Simulation summary

| Formula | Space group | System | Theory | Result | measured |
|---|---|---|---|---|---|
| Zr3SiC | Cmcm, orthorhombic | (130) facet | r²SCAN | surface energy 1.81 J/m2 | - |
| Fe-Al compound Fe8Al3 | R-3m, rhombohedral | - | r²SCAN | volume 12.2 Å³/atom | - |
| magnesium indium fluoride (MgInF5) | C2/c, monoclinic | temperature: 300 | Boltzmann equation in PET-MAD, on a structure that the potential relaxed and DFT didn't | share of the lattice thermal conductivity that is tunnelling between modes at 300 K by the Boltzmann equation in a learned potential 19.39 %; share of the heat-carrying phonons' scattering that is by four-phonon collisions at 300 K by the Boltzmann equation in a learned potential 17.3 %; free path beyond which half of the heat is carried at 300 K by the Boltzmann equation in a learned potential 7.6 nm; lattice thermal conductivity along a at 300 K by the Boltzmann equation in a learned potential 4.03 W/(m K); lattice thermal conductivity along b at 300 K by the Boltzmann equation in a learned potential 2.16 W/(m K); lattice thermal conductivity along c at 300 K by the Boltzmann equation in a learned potential 2.52 W/(m K) | - |
| Hf-Al compound Hf4Al5 | I4/mmm, tetragonal | (001) facet | r²SCAN | work function 3.93 eV | - |
| iron titanium telluride (FeTiTe) | F-43m, cubic | - | Boltzmann equation in r²SCAN | share of the lattice thermal conductivity that is tunnelling between modes at 300 K by the Boltzmann equation in r2SCAN 0.48 %; ratio of the best direction's lattice thermal conductivity to the worst's at 300 K by the Boltzmann equation in r2SCAN 1.00; lattice thermal conductivity in its worst direction at 300 K by the Boltzmann equation in r2SCAN 24.16 W/(m K); mean width of the phonons, as a share of their frequency, at 300 K by the Boltzmann equation in r2SCAN 0.42 %; mean lattice thermal conductivity in r2SCAN at 300 K 24.2 W/(m K) | - |
| zirconium titanium carbide (ZrTiC2) | R-3m, rhombohedral | - | isotropic Eliashberg theory in r²SCAN | superconducting temperature by isotropic Eliashberg theory 0.0 K | - |
| lanthanum rhodium germanide (La3Rh4Ge4) | Immm, orthorhombic | - | PBEsol | shear modulus 44 GPa; Young's modulus 117 GPa | - |
| copper vanadium oxide (CuV2O6) | P-1, triclinic | (10-1) facet | r²SCAN | surface energy 0.44 J/m2 | - |
| Ta3Be2 | P4/mbm | (211) surface | r²SCAN | work function 4.41 eV | - |
| Ti2ZnGe3 | Amm2 | - | PBEsol | formation energy -0.47 eV/atom | - |
| MnSnO4 | I41md | - | r²SCAN | density 6.17 g/cm³; energy above competing phases 69 meV/atom; cohesive energy 4.85 eV/atom | - |
| Zn3SeS2 | Cc, monoclinic | - | Boltzmann equation in r²SCAN | ratio of the best direction's lattice thermal conductivity to the worst's at 300 K by the Boltzmann equation in r2SCAN 1.16; lattice thermal conductivity in r2SCAN at 300 K in the worst direction 16.6 W/(m K); mean width of the phonons, as a share of their frequency, at 300 K by the Boltzmann equation in r2SCAN 1.48 %; mean lattice thermal conductivity at 300 K by the Boltzmann equation in r2SCAN 17.89 W/(m K) | - |
| barium indium oxide (Ba3InO) | Imma, orthorhombic | gap: HSE06, wavelength: 193, period: 100, width: 30, height: 150 | r²SCAN, with independent particles | film's refractive index n at 193 nm 1.03; film's extinction coefficient k at 193 nm 0.85 | - |
| TaV2C | Cmcm | - | r²SCAN | shear modulus 104 GPa; Young's modulus 270 GPa | - |
| inverse trirutile Cr2WO6 | P42/mnm | - | r²SCAN, with HSE06's ε∞ | highest vibration at Γ, with the longitudinal shift 848 cm⁻¹; largest principal refractive index 2.47 | - |
| hexagonal MoTe2 | - | start: r²SCAN | GW (G₀W₀@r²SCAN) | calculated band gap 1.06 eV | band gap 1.0 eV (2H, indirect, bulk) |
| silver bismuth tungsten oxide (AgBiW2O8) | C2/m, monoclinic | - | an independent-particle absorption spectrum (r²SCAN, shifted to HSE06's gap) | calculated height of the onset of absorption above the band gap 0.15 eV; birefringence at 589 nm 0.124; refractive index at 589 nm 2.29 | - |
| lithium tungsten sulfide (Li2WS4) | I-42m, tetragonal | - | vdW-DF-cx | calculated least direct gap 2.03 eV | - |
| Sc4BS3 | R-3m, rhombohedral | (01-18) facet | r²SCAN | work function 3.24 eV | - |
| Ag2HgSnTe2S2 | C2, monoclinic | - | HSE06 | calculated band gap 0.65 eV | - |
| Ni3TeSe | P2_1/m, monoclinic | - | r²SCAN+rVV10 | largest atomic moment 0.56 μB; magnetisation 0.00 T; size of the spin polarisation at Fermi level 0.00 %; lead of parallel spins over the best other order -5 meV per magnetic atom | - |
| hafnium zinc nitride (Hf4ZnN2) | Cmcm, orthorhombic | - | r²SCAN | plasma energy in r2SCAN 3.61 eV; resistivity at 300 K of a square wire 8 nm wide in r2SCAN 26.5 μΩ cm; phonon-limited resistivity at 77 K by Ziman's formula 3.97 μΩ cm; Drude lifetime of the electrons at 300 K in r2SCAN 13.8 fs; rise of the phonon-limited resistivity with temperature at 300 K in r2SCAN 0.389 % per K; ratio of the highest to the lowest resistivity by direction in r2SCAN 2.15 | - |
| Ca6Sn2NF | Fm-3m, cubic | - | r²SCAN | formation energy -1.44 eV/atom | - |
| CaCu5-type LaNi5 | - | - | r²SCAN | net magnetic moment 0.30 μB/atom | - |